HSE06 gives Hg substituting for Zn in NaZnAsO4 (space group I-4) (1 in 5) a calculated widest gap near the Fermi level of 4.258 eV and a calculated gap between filled and empty levels of 4.258 eV. HSE06 gives the (10-11) surface of CaSn2Bi2 (space group R-3m) (11.6 Å film) a density of states within about 0.2 eV of the Fermi level of 0.333 states/eV per atom. r2SCAN+rVV10 predicts that Sc4ZrRu5 (space group P4/mmm) has a volume of 16.3 Å³/atom. AM05 predicts that the P_C defect (site 1 of 5) in WSi4C5 (space group #160) (doped with 20% phosphorus) (remark: doubtful: the average over energy may be far from the value at the Fermi level itself, and can even change the other way) has a density of states within about 0.4 eV of the Fermi level of 0.187 states/eV per atom. r2SCAN predicts that B2 NiAl (space group Pm-3m) has a density of states within about 0.4 eV of the Fermi level of 0.407 states/eV per atom. LAK predicts that Ta4TiC4 (space group #87) (remark: doubtful: it includes the strain energy of another functional's geometry) has a formation energy of -0.74 eV/atom. r2SCAN gives a (11-20)-oriented InCuPd2 surface (space group #156) (film 7.3 angstroms in thickness) a density of states within about 0.2 eV of the Fermi level of 0.534 states/eV per atom. r2SCAN+SOC predicts that a (001)-oriented Mo3WNbTa surface (space group #11) (film 8.5 angstroms in thickness) has a density of states within about 0.2 eV of the Fermi level of 0.872 states/eV per atom. r2SCAN gives Sr4Pd4Au4As4BiSb3 (space group #107) a formation energy of -0.68 eV/atom. PET-OMat-S (machine-learned potential) predicts that HgIn2PbCl4 (space group C2/m) has a shear modulus (Hill average) of 5.66 GPa, a Young's modulus (Hill average) of 14.49 GPa, a Poisson's ratio (Hill average) of 0.280, a longitudinal speed of sound in a polycrystal of 1.927 km/s, a transverse speed of sound in a polycrystal of 1.065 km/s and an elastic Debye temperature of 110.8 K. mBEEF predicts that the Fe_Mn defect in MnY2Se4 (space group #141) (1-in-4 replacement) (remark: doubtful: it includes the strain energy of another functional's geometry) has a substitution energy of 1.43 eV. r2SCAN predicts that LuAuIn (space group P-62m) has a density of states within about 0.2 eV of the Fermi level of 0.269 states/eV per atom. PBEsol predicts that SnSi4C2Ge3 (space group #44) has a lowest optical phonon at the zone centre (negative if imaginary) of 44.69 cm⁻¹. LDA predicts that Al12Ti (space group #204) has a density of states within about 0.4 eV of the Fermi level of 0.546 states/eV per atom. PET-OMat-S (machine-learned potential) predicts that Rh4Ru4Mn4SiGe3 (space group #215) has a transverse speed of sound in a polycrystal of 3.033 km/s and an elastic Debye temperature of 423.1 K. r2SCAN predicts that the B_N defect (site 2 of 5) in TiZrHf3N5 (space group #160) (1-in-20 replacement) has a substitution energy of 2.08 eV. r2SCAN gives Au substituting for Zn (site 1 of 3) in 6H-ZnS (space group P63mc) (1 in 24) a lattice constant a of 3.810 Å, a lattice constant c of 18.79 Å, a mean distance from the doped site to its 4 nearest neighbours of 2.452 Å and a change in volume per atom of 0.558 %. PBEsol+DMFT predicts that a (101)-oriented InFe2Hf3 surface (space group #123) (film 11.7 angstroms in thickness) has a largest lasting moment of a d shell in the paramagnet of 0.500 μB, a largest instantaneous moment of a d shell of 1.776 μB and a mass enhancement of the quasiparticles of 1.261. r2SCAN predicts that RbK2Bi (space group Fm-3m) has a calculated widest gap near the Fermi level of 0.863 eV and a calculated gap between filled and empty levels of 0.863 eV. mBEEF gives the P_O defect in zircon-type lutetium orthovanadate (doped with 12.5% phosphorus) a net spin moment of the cell of 1 μB and a largest spin moment on one atom of 0.357 μB. MS-B86bl gives TaSc2C2 (space group #15) a calculated band gap of 0.00 eV. HSE06 gives ZrTiMn4 (space group P-3m1) a density of states within about 0.4 eV of the Fermi level of 0.808 states/eV per atom. BEEF-vdW gives the neutral Se_Sc defect (next to 4 As and 2 Se) in Sc2AsSe (space group #123) (32 atoms per supercell, pure elements as reference) a formation energy of 5.15 eV. PBEsol predicts that the neutral Ge_Ag defect in Ag2Pd6Ge (space group #189) (supercell of 27 atoms) has a density of states within about 0.4 eV of the Fermi level of 0.487 states/eV per atom.